At the PBEsol ΔSCF on r2SCAN+rVV10 geometries level, a Hf atom (in Cl2Hf; bonded to 2 Cl, and to 3 O of the surface) of the adsorbed product of the step O-H* + O-HfCl3* → (O)2HfCl2* + HCl (earlier: HfCl4 binds at O-H and loses Cl as HCl) on hydroxylated monoclinic HfO₂(001) surface (7.6 bridging OH/nm²) (surface coverage 0.95 nm⁻²) (remark: not checked against measurements; the product may have lower forms; less sure for a transition metal in a compound) shows a Hf 4f7/2 CLS relative to Hf coordinated to 4 Cl in an isolated HfCl₄ molecule of -2.63 eV.